DFT results

Compound	Space group	System	Method	Remark	Result
an adlayer of Cp on Ru(10-11)	-	1.59 nm² cell	RPBE//rev-vdW-DF2	not checked against measurements; at best metastable in rev-vdW-DF2; a forced packing, past saturation	mean formation energy per adsorbate (5.0 per nm², against CH4(g) and H2(g)) 7.39 eV
bare monoclinic HfO2(-111)	-	surface Hf atom (bonded to 6 O, and to O of the adsorbate; 1.3 Å below the adsorbate-free surface's top heavy atom; one of 2 alike) beside intact adsorbed HCOOH, coverage 0.76 per nm²	HSE06 ΔSCF on r2SCAN+rVV10 geometries	its lab check passed, but had no case like this; its calibration, in a metal, may not carry over; at best metastable, as a reacted form is lower; less sure for a transition metal in a compound	core-level Hf 4f7/2 binding energy (from the vacuum level of the adsorbate-free surface, calibrated to one measured line) 21.61 eV
freestanding (110)-oriented tetragonal Hf0.5Zr0.5O2 (P42/nmc) thin film with a thickness of 8 cation layers	-	indexed with a = 3.6 Å, b = 3.6 Å, c = 5.2 Å, Hf and Zr on alternating planes, each surface with 2 × (2 F in place of one O) per 26 Å²	r2SCAN+rVV10	not checked against measurements; it may have no barrier to the lower form; only metastable	mean bond length of F bound to 2 cations (at the face with the higher vacuum level) 2.11 Å; mean Bader charge of F bound to 2 cations (at the face with the higher vacuum level) -0.74 e; mean bond length of O bound to 3 cations (at the face with the higher vacuum level) 2.10 Å; mean Bader charge of O bound to 3 cations (at the face with the higher vacuum level) -1.32 e
4H-SiC	-	fluorine–phosphorus complex (F(C)–P(Si)), 4H polytype, charge 0, C1 symmetry, atom: the defect's P, with 3 C as neighbours	DFT-r2SCAN	-	single-atom (Einstein) wavenumber (stiffest axis, with all other atoms held) 472 cm-1; single-atom (Einstein) wavenumber (middle axis, with all other atoms held) 423 cm-1; single-atom (Einstein) wavenumber (softest axis, with all other atoms held) 362 cm-1
non-crystalline In-Ga oxide of metal composition In:Ga = 1:1	-	Ga atom (bonded to 4 O; 3.77 Å from the defect) at interstitial H (charge -1; as a hydroxyl; nearest metals Ga at 2.3 Å, In at 2.5 Å, In at 2.8 Å, In at 3.1 Å and In at 3.4 Å)	DFT-r2SCAN	not checked against measurements; a learned potential made the glass; metals trap two of the electrons, and in HSE06 such forms are almost never as stable as charge +1; includes a lasting rearrangement of the glass; without the cell's charged background, about 0.2 eV higher per unit of positive charge; with the core hole its sign may differ	initial-state Ga 1s binding-energy shift (relative to its element's mean in the defect-free film) 0.08 eV; initial-state Ga 1s binding-energy shift (relative to the same atom without the defect) -0.17 eV
electrochemical reduction of [SnF(OH)4(H2O)]⁻(aq) to [SnF(OH)2]⁻(aq) + 3 H2O by 2 e⁻ and 2 H⁺	-	-	ωB97M-V/C-PCM//B3LYP-D4 with no outer waters	the same calculation in ωB97M-V/SMD missed its lab check	standard reduction potential vs SHE 0.26 V
AlPdLi2	F-43m	-	PBEsol + Boltzmann transport	the same calculation in r2SCAN missed its lab check	phonon-limited resistivity at 295 K 7.21 μΩ cm; phonon-limited resistivity at 373 K 9.43 μΩ cm; phonon-limited resistivity at 673 K 17.7 μΩ cm
an O vacancy near the interface of SiO2 on Si3N4	-	2.6 Å into the amorphous SiO2 from interface 2, at a site bonded to 2 Si	TASK	one site in one model; shallow levels aren't counted	stable charge with the Fermi level at the VBM of amorphous Si3N4 2 e; stable charge with the Fermi level at the CBM of amorphous Si3N4 0.00 e
outward H diffusion at stepped Mo(321)	-	H adlayer at 10.8 at./nm² (6 at./cell), only the most weakly held atom starting below the surface, from its energetically preferred site within a depth of 2.15 Å to its preferred surface site	RPBE on rescaled rev-vdW-DF2 geometries	not checked against measurements; a lower route may have been missed	overall barrier (without zero-point energy) 0.25 eV
PSG with a cation fraction P/(P + Si) of 1/9 (model Si32P4O74)	-	reaction P-O + HCl → P-Cl + H-O of one molecule with one P-O bond, encounter complex before reaction at one bond taken as typical, 1.56 Å long, attacked P 4-fold coordinated by O, leaving O attached to 1 P and 1 Si at 144° from the bond	r2SCAN+rVV10	the glass is a bond-switching model	distance from the attacked P to the leaving O 1.55 Å; distance from the attacked P to the molecule's Cl 4.31 Å; distance from the molecule's Cl to the transferred H 1.31 Å; distance from the leaving O to the transferred H 4.30 Å
a-InGaZnO4	-	Zn atom (neighbours O at 1.85, 1.91, 1.96 and 2.16 Å; nearest metal Zn at 2.75 Å; 2.4 Å from the defect) at an O vacancy (charge +2; the missing O was bonded to 1 In, 1 Ga and 1 Zn; nearest metals In at 2.1 Å, Ga at 2.3 Å, Zn at 2.4 Å, In at 3.0 Å and In at 3.4 Å)	HSE06 ΔSCF on r2SCAN geometries	not checked against measurements; a learned potential made the glass; without the cell's charged background, about 0.2 eV higher per unit of positive charge	core-level Zn 2p binding-energy shift (relative to its element's mean in the defect-free film) 0.08 eV
one Pb atom on defect-free freestanding single-layer 1T-TiS2	-	relaxed adsorption geometry	r2SCAN+rVV10	this method missed its lab check	distance from the sheet's mid-plane 3.28 Å